DFT results

We ran WC on cubic Ba2LaBiO6 (No. 225) and found that its calculated minimum direct band gap is 2.601 eV. When Ba2LaBiO6 (monoclinic double perovskite, C2/m) is measured, the optical gap is 1.77 eV (powder, diffuse reflectance).
We ran PBEsol on tetragonal HfTa2N (No. 129) (external pressure of 2 GPa) (remark: without LO-TO splitting) and found that its highest Γ-point phonon frequency is 585 cm^-1.